| compound | space group | case | functional | remark | theoretical band gap [eV] |
|---|---|---|---|---|---|
| Pd2TeSeS2 | P21 | 4 + 4 superlattice | r2SCAN | doubtful: the gap is so narrow that the bands may be crossed or inverted | 0.1 |
| orthorhombic LaTaO₄ | - | - | PBEsol | - | 3.3 |
| tetragonal Ga₂SSe₂ | I4₁md | - | RS-DDH | - | 3.0 |
| V6GaIr | Pm-3 | 1 + 1 superlattice | PBEsol | - | 0.0 |
| TiCo3 | I4/mmm | - | PBEsol | - | 0.0 |
| hexagonal ordered GaSe₀.₅S₀.₅ | P6₃mc | - | HSE06+D3 | - | 2.3 |
| hexagonal TaMoCu₃Ni₃ | P6̄m2 | 1:1 superlattice | r2SCAN+rVV10 | - | 0.0 |
| monoclinic IrSnSe | P2₁/c | - | evGW@r2SCAN | - | 1.1 |
| CaCoAuGe2 | I-4m2 | - | PBEsol | - | 0.0 |
| monoclinic Sr₂La₂LiCuS₂Te₄ | C2/m | 2:2 superlattice | HSE06 | doubtful: differences from other cells or methods may come from unequal k-meshes, smearings or other settings | 1.5 |
| orthorhombic MnCu | Pmmm | 1:1 superlattice | OFR2 | doubtful | 0.0 |
| monoclinic LaAgO₂ | P2/c | - | mBJ | - | 2.6 |
| Te₂Se | - | freestanding sheet, bilayer, 180° twist, Te on top of Se | HSE06+D3 | - | 0.6 |
| tetragonal Hf₂Zr₂MnFe₃ | P4mm | 2:2 superlattice | HSE06 | - | 0.0 |
| orthorhombic WPt₂Co | Ama2 | - | PBEsol | - | 0.0 |
| tetragonal BaFeCoP₂ | I4̄m2 | - | HSE03 | - | 0.0 |